* TaCoNi4 in F-43m: r2SCAN meta-GGA formation energy per atom -0.18 eV per atom
* Hf4PS5 in C2/m: r2SCAN meta-GGA density of states at the Fermi energy 0.32 per eV per atom
* C14H10Cl3NO4 in C2: r²SCAN+rVV10 formation energy per atom -0.33 eV per atom
* Co2TeSeBr2 in Pmm2: r²SCAN+rVV10 density of states at the Fermi energy 0.16 per eV per atom